Simulation summary

Q: What does r²SCAN+rVV10 give for the band of the bend of OH bonded to Si (mixed with the motion of the slab's own bonds; the higher in wavenumber of 2 such; one mode per cell) at the reacting site before the step O-H* + SiPh(OMe)3 → O-SiPh(OMe)2* + MeOH on amorphous SiO2 with 4.1 OH per nm² (1.5 nm² cell) (remark: such values missed their lab check in r2SCAN+rVV10; one small patch, and a learned potential made the glass; less sure, as it couples to atoms that were held)?
A: The harmonic frequency ω is 868 1/cm.

Q: What does r²SCAN+rVV10 give for the band of the skeletal bend at CH bonded to two C (the higher in wavenumber of 2 such; one mode per cell) at the reacting site after the step Si-H* + CoCp2 → Si-C5H5* + CoH(C5H5) on H-terminated Si(100)-(2×1) (one H per dimer atom) (supercell cross-section 1.2 nm²) (remark: the product may have lower forms)?
A: The harmonic frequency ω is 832 1/cm.

Task: estimate the r²SCAN+rVV10 result for the band of the O-H stretch of hydrogen-bonded OH bonded to two Al (the 4th highest in wavenumber of 4 such; one mode per cell) at the reacting site after the step O-H* + (O)2HfCl2* → (O)3HfCl* + HCl (earlier: HfCl4 binds at O-H and loses Cl as HCl, then the grafted group loses Cl as HCl to another O-H) on hydroxylated α-Al2O3(0001) slab bearing 15.3 bridging OH per square nanometer of surface (supercell cross-section 1.4 nm²) (remark: such values missed their lab check in r2SCAN+rVV10; the product may have lower forms).
Answer: harmonic frequency ω 3652 1/cm and harmonic wavenumber ν̃ of the deuterated analogue (D instead of H) 2658 1/cm

Task: estimate the rev-vdW-DF2 result for the band of the bend of CH bonded to two C and Ir (mixed with the bend of CH bonded to two C and Pt; the 2nd highest in wavenumber of 6 such; one mode per cell) at the reacting site after the step Pt(MeCp)Me3 → Pt(MeCp)Me2* + Me* on clean Ir(111) (supercell cross-section 1.0 nm²) (remark: such values missed their lab check in r2SCAN+rVV10; other bonds also changed, which the equation doesn't show; the product may have lower forms).
Answer: harmonic frequency ω 1197 1/cm

Task: estimate the rev-vdW-DF2 result for the band of the Hf-Cl stretch of Cl bonded to Hf (the higher in wavenumber of 2 such; one mode per cell) at the reacting site before the step O-H* + O-HfCl3* → (O)2HfCl2* + HCl (earlier: HfCl4 binds at O-H and loses Cl as HCl) on InGaZnO4 (amorphous, surface OH: 6.9 nm⁻²) (supercell cross-section 1.2 nm²) (remark: such values missed their lab check in r2SCAN+rVV10; one small patch, and a learned potential made the glass).
Answer: harmonic frequency ω 377 1/cm

Task: estimate the PBEsol result for the band of the N-N stretch of NH2 bonded to Mo and N (mixed with the wag of NH2 bonded to Mo and N; one mode per cell) at the reacting site after the step N2H4 → NHNH2* + H* (N2H4 dissociates at a bond to H) on O/Mo(110) (2×1), 0.5 ML in threefold hollow sites (supercell cross-section 1.1 nm²) (remark: such values missed their lab check in r2SCAN+rVV10; the product may have lower forms).
Answer: harmonic frequency ω 988 1/cm

Task: estimate the rev-vdW-DF2 result for the band of the free N-H stretch of hydrogen-bonded NH2 bonded to Si (the higher in wavenumber of 2 such; one mode per cell) at the reacting site after the step N-HfCl(NH2)2* + NH3 → N-Hf(NH2)3* + HCl (earlier: HfCl4 binds at N-H and loses Cl as HCl, then NH3 replaces the grafted group's Cl with NH2, releasing HCl (twice)) on β-Si3N4(0001) with NH2 and NH coverages of 6.0 and 6.0 nm⁻² (supercell cross-section 1.5 nm²) (remark: such values missed their lab check in r2SCAN+rVV10; the product may have lower forms).
Answer: harmonic frequency ω 3438 1/cm

Q: What does r²SCAN+rVV10 give for the band of the rock of CH2 bonded to C and two Ru (mixed with the wag of CH2 bonded to C and two Ru; twist of CH2 bonded to C and two Ru; the highest in wavenumber of 3 such; one mode per cell) at the reacting site after the step Et* → CH2=CH2* + H* (earlier: Et is adsorbed alone) on clean Ru(0001) (supercell cross-section 1.0 nm²) (remark: such values missed their lab check in r2SCAN+rVV10; the product may have lower forms)?
A: The harmonic frequency ω is 1119 1/cm and the harmonic wavenumber ν̃ of the deuterated analogue (D instead of H) is 888 1/cm.

Task: estimate the r2SCAN result for lanthanum-site hafnium paired with lanthanum-site silicon (HfLa–SiLa) in A-La2O3 (charge +2, at a 4-fold site of O, C1 but nearly Cs symmetry, local vibrational mode: the 3rd highest of 4 found about its light atoms, mainly a stretch of O-Si) (remark: its lab check passed, but had no case like this).
Answer: harmonic frequency ω 817 1/cm, harmonic frequency with the defect's ²⁸Si replaced by ³⁰Si 813 1/cm and harmonic vibrational frequency with ¹⁸O substituted for ¹⁶O at an O site 1.68 Å from the defect Si atom 787 1/cm